DFT results

formula	symmetry	system	lab value	method	result
double perovskite Nd2MgTiO6	-	-	-	r2SCAN	lattice thermal conductivity in its best direction at 300 K by the Boltzmann equation in r2SCAN 6.28 W/(m K)
Al1 N2 Sc3	P63/mmc	(10-10) facet	-	PBEsol	work function 3.13 eV
ScInSn	Cmcm	-	-	r2SCAN+rVV10	plasma frequency along a 4.02 eV; plasma frequency along b 4.02 eV; plasma frequency along c 6.00 eV; highest plasma frequency of any direction 6.00 eV
orthorhombic BeSiN2	-	-	density 3.24 g/cm³ (298 K, X-ray)	r2SCAN	density 3.24 g/cm³; energy above competing phases -143 meV/atom; cohesive energy 5.91 eV/atom